clean (110) facet of W, reaction Mo(NMe2)4 → Mo(NMe2)3* + NMe2* (Mo(NMe2)4 = tetrakis(dimethylamido)molybdenum) at a full inhibitor layer of (dimethylamino)trimethylsilane (bound by SiMe3(NMe2) → SiC5H14N* + ½ H2; 2.0 per nm²), 1.48 nm² cell, gas at 10 Pa by transition-state theory on r2SCAN+rVV10 (remark: not checked against measurements; the inhibitors move aside, over an unknown barrier; with estimated vibrations) => log10 A (s⁻¹), reaction from the adsorbed state, 250 °C 8.6, log10 of the forward rate constant from the adsorbed state (s⁻¹) at 250 °C -13.4
clean (110) facet of Mo, reaction MoCl5 → MoCl4* + Cl* at a full inhibitor layer of aniline (bound by aniline → C6H6N* + ½ H2; 2.6 per nm²), 1.54 nm² cell, gas at 10 Pa by transition-state theory on r2SCAN+rVV10 (remark: not checked against measurements; each molecule is taken to wait as the bound ion; from a constrained structure, not a true saddle; the adsorbed precursor is ionized, so this holds only at about one per cell; the inhibitors move aside, over an unknown barrier; the top may be a constrained point on the way into the layer; with estimated vibrations) => log10 A (s⁻¹), reaction from the adsorbed state, 400 °C 12.0, log10 of the forward rate constant from the adsorbed state (s⁻¹) at 400 °C -6.6
amorphous HfO2 with 6.7 OH/nm², reaction Hf(NEtMe)4 → HfC12H32N4(H)* (in which the surface's O-H bond parts, with what it took from the surface in brackets; Hf(NEtMe)4 = tetrakis(ethylmethylamido)hafnium) at a full inhibitor layer of aniline (bound by aniline + OH* → C6H6N* + H2O; 4.2 per nm²), 1.19 nm² cell, gas at 10 Pa by transition-state theory on r2SCAN+rVV10 (remark: not checked against measurements; a surface atom is drawn up, over an unknown barrier; an unconfirmed saddle; crowded by its periodic images; one patch of a glass that a learned potential made; with estimated vibrations) => log10 A (s⁻¹), reaction from the adsorbed state, 250 °C 9.4, log10 of the forward rate constant from the adsorbed state (s⁻¹) at 250 °C -9.7
methylated amorphous SiO2 (a model of SiOCH), with 2.8 Si-CH3 and 1.4 OH per nm², reaction OH* + Si(nBu)(OH)3 → C4H11O3Si* + H2O (Si(nBu)(OH)3 = butyltrihydroxysilane), 1.45 nm² cell, gas at 10 Pa by transition-state theory on r2SCAN+rVV10 (remark: this method missed its lab check on sticking probabilities; one patch of a glass that a learned potential made; the slab may have a lower form; with estimated vibrations) => log10 A (s⁻¹), reaction from the adsorbed state, 250 °C 12.5, log10 of the forward rate constant from the adsorbed state (s⁻¹) at 250 °C -0.5